1. monoclinic CrYF<sub>6</sub> (#12): r2SCAN+U+rVV10 exfoliation energy 24.7 meV/Å², exfoliation energy 80 meV/atom, exfoliation energy without relaxing the layer 30.2 meV/Å², layer ionisation energy 7.94 eV
2. monoclinic C<sub>4</sub>H<sub>6</sub>CaN<sub>6</sub>O<sub>8</sub>P<sub>2</sub> (#14): r2SCAN+rVV10 exfoliation energy 32.6 meV/Å², exfoliation energy 43 meV/atom, exfoliation energy without relaxing the layer 42.4 meV/Å², layer ionisation energy 7.73 eV
3. trigonal Zr<sub>2</sub>HfSe<sub>6</sub> (#162): r2SCAN+rVV10 exfoliation energy 18.9 meV/Å², exfoliation energy 78 meV/atom, layer ionisation energy 5.95 eV
4. rhombohedral Y<sub>4</sub>N<sub>3</sub> (#166): r2SCAN+rVV10 exfoliation energy 148.7 meV/Å², exfoliation energy 223 meV/atom, layer states at Fermi level 0.22 per eV per atom, layer work function 3.56 eV, layer net moment 2.17 μB per formula unit
5. monoclinic Ba<sub>6</sub>AsP<sub>2</sub> (#12): r2SCAN+rVV10 exfoliation energy 37.0 meV/Å², exfoliation energy 235 meV/atom, layer states at Fermi level 0.76 per eV per atom, layer work function 2.89 eV, layer net moment 2.72 μB per formula unit
6. HgSb2Se2Cl2 (C2/m): r2SCAN+rVV10 exfoliation energy 25.2 meV/Å², exfoliation energy 122 meV/atom, layer ionisation energy 6.57 eV
7. rhombohedral indium(II) sulfide (#166): r2SCAN+rVV10 exfoliation energy 15.7 meV/Å², exfoliation energy 51 meV/atom, layer ionisation energy 6.65 eV, layer electron affinity 4.43 eV
8. monoclinic Ni<sub>2</sub>TaS<sub>3</sub> (#11): r2SCAN+rVV10 exfoliation energy 23.6 meV/Å², exfoliation energy 70 meV/atom, layer states at Fermi level 0.64 per eV per atom, layer work function 5.44 eV, layer thickness between outermost nuclei 3.23 Å